Simulation summary

Crystal	Symmetry	Case	Functional	Remark	Result	experiment
GaAl2P3	C222	neutral Al vacancy (site 3 of 3), 24-atom cell, from the pure elements	SCAN	doubtful: it includes the strain energy of another functional's geometry	energy of formation 5.30 eV	-
beta-hafnium nitride chloride	-	two-dimensional structure, 2 ML	PBE+D3(BJ)	-	E_vac − E_VBM 6.57 eV	-
In2AlP3	P-3m1	V_In^× defect, 24-atom supercell	PBEsol	-	average displacement of first-nearest-neighbor atoms away from the defect site 0.043 Å; maximum host-atom displacement 0.099 Å	-
LaRu2Si2	I4/mmm	V_Si^× defect, 25-atom supercell, referenced to the pure elements	r2SCAN	doubtful: it includes the strain energy of another functional's geometry	energy of formation 4.65 eV	-
titania	Pnma	(001) slab, thickness t = 4.5 Å	PET-MAD-S 1.6 (machine-learned potential)	-	surface energy σ 0.83 J m⁻²	TiO2 (rutile, P42/mnm): mean surface energy 2.2 J/m² (surface enthalpy)
Hf2Zr2TaNbN6	Amm2	-	PBEsol	-	V/N 11.2 Å³ per atom	-
PdAu2	I4/mmm	(001) slab, thickness t = 11.8 Å	PBE	-	DOS near EF (about ±0.2 eV) 0.442 states/eV per atom	-
elemental mercury	P6/mmm	(11-20) slab, thickness t = 8.4 Å	PBE	doubtful	DOS near EF (about ±0.2 eV) 0.116 states/eV per atom	-
TaAg	P4/nmm	(001) slab, thickness t = 18.1 Å	PBEsol	-	surface energy σ 4.11 J m⁻²	-
GaAl3As4	Cc	-	HSE06	-	calculated band-gap energy 2.10 eV	Ga0.25Al0.75As (alloy, F-43m): band gap 2.0 eV (300 K, indirect, Schottky barrier photoresponse)
PtGe2	Pnnm	neutral Pt interstitial, 24-atom cell, Pt-rich	vdW-DF-cx	doubtful: it includes the strain energy of another functional's geometry	energy of formation 1.40 eV	-
Cs2ZrPAs	Immm	(010) slab, thickness t = 10.7 Å	PBE	-	DOS near EF (about ±0.2 eV) 0.897 states/eV per atom	-
tetrataenite (NiFe)	-	(110) slab, thickness t = 8.9 Å	vdW-DF2	-	E_vac − EF 4.31 eV	-
Ga3PAsSb	P3m1	Sn_Ga defect (next to 1 As and 3 P), on 1 of 12 sublattice sites	HSE06	-	calculated energy separation between the highest filled and lowest empty states 0.000 eV	-
TiSiC2	P63mc	(10-10) surface, 11.2 Å film	PBE	-	surface energy σ 1.89 J m⁻²	-
HInO2	Pmn21	(100) slab, thickness t = 4.9 Å	revPBE+D3(BJ)	doubtful: it includes the strain energy of another functional's geometry	surface energy σ 1.59 J m⁻²	-